SiYOxNy glass (Si:Y = 63:37, O:N = 89:11) | r²SCAN (remark: a learned potential made the glass) | energy of formation (E_form): -3.013 eV/atom
amorphous Si94Ta6 oxide | r²SCAN (remark: a learned potential made the glass) | energy of formation (E_form): -2.911 eV/atom
SiAlTiOxNy glass (Si:Al:Ti = 53:38:9, O:N = 68:32) | r²SCAN (remark: a learned potential made the glass) | energy of formation (E_form): -2.331 eV/atom
Si₀.₅₁Mg₀.₂₂Y₀.₁₆Sc₀.₁₁O₁.₆₄₅ glass | r²SCAN (remark: a learned potential made the glass) | energy of formation (E_form): -3.147 eV/atom
SiScLaOxNy glass (Si:Sc:La = 64:22:14, O:N = 73:27) | r²SCAN (remark: a learned potential made the glass) | energy of formation (E_form): -2.656 eV/atom
Si₀.₅₁Al₀.₃₄Y₀.₁₅O₁.₇₅₅ glass | r²SCAN (remark: a learned potential made the glass) | energy of formation (E_form): -3.108 eV/atom
Al₀.₅₅Y₀.₄Si₀.₀₅O₁.₅₂₅ glass | r²SCAN (remark: a learned potential made the glass) | energy of formation (E_form): -3.388 eV/atom
amorphous Ge22Si10S68 | r²SCAN+D3 (remark: a learned potential made the glass) | energy of formation (E_form): -0.372 eV/atom
Ge₀.₂₈As₀.₂₁S₀.₅₁ glass | r²SCAN+D3 (remark: a learned potential made the glass) | energy of formation (E_form): -0.162 eV/atom
Si₀.₇Sc₀.₂Ti₀.₁O₁.₉ glass | r²SCAN (remark: a learned potential made the glass) | energy of formation (E_form): -3.064 eV/atom
Si₀.₆₄Al₀.₃₆O₁.₈₂ glass | r²SCAN (remark: a learned potential made the glass) | energy of formation (E_form): -2.946 eV/atom
SiTaOxNy glass (Si:Ta = 83:17, O:N = 88:12) | r²SCAN (remark: a learned potential made the glass) | energy of formation (E_form): -2.618 eV/atom
amorphous Si66Al26Ta8 oxynitride with 35% N | r²SCAN (remark: a learned potential made the glass) | energy of formation (E_form): -2.214 eV/atom
amorphous Ge21Si15Te64 | r²SCAN+D3 (remark: a learned potential made the glass) | energy of formation (E_form): 0.040 eV/atom
SiTaYOxNy glass (Si:Ta:Y = 82:12:6, O:N = 75:25) | r²SCAN (remark: a learned potential made the glass) | energy of formation (E_form): -2.383 eV/atom
SiTaOxNy glass (Si:Ta = 84:16, O:N = 74:26) | r²SCAN (remark: a learned potential made the glass) | energy of formation (E_form): -2.332 eV/atom
amorphous Ge22Se62.4Te15.6 | r²SCAN+D3 (remark: a learned potential made the glass) | energy of formation (E_form): -0.095 eV/atom
Ga₀.₁₂Ge₀.₀₇Te₀.₈₁ glass | r²SCAN+D3 (remark: a learned potential made the glass) | energy of formation (E_form): -0.023 eV/atom
Ge₀.₂₃Si₀.₁₃Te₀.₄₂₂Se₀.₂₁₈ glass | r²SCAN+D3 (remark: a learned potential made the glass) | energy of formation (E_form): -0.074 eV/atom
Ge₀.₂₅Si₀.₀₇Te₀.₆₈ glass | r²SCAN+D3 (remark: a learned potential made the glass) | energy of formation (E_form): 0.048 eV/atom
amorphous Si55Ta45 oxynitride with 8% N | r²SCAN (remark: a learned potential made the glass) | energy of formation (E_form): -2.738 eV/atom
amorphous Si50Y26Sc24 oxide | r²SCAN (remark: a learned potential made the glass) | energy of formation (E_form): -3.320 eV/atom
Ge₀.₃₂Si₀.₁₄As₀.₁₁Se₀.₄₃ glass | r²SCAN+D3 (remark: a learned potential made the glass) | energy of formation (E_form): -0.127 eV/atom
Al₀.₅Si₀.₂₉La₀.₂₁O₁.₆₄₅ glass | r²SCAN (remark: a learned potential made the glass) | energy of formation (E_form): -3.208 eV/atom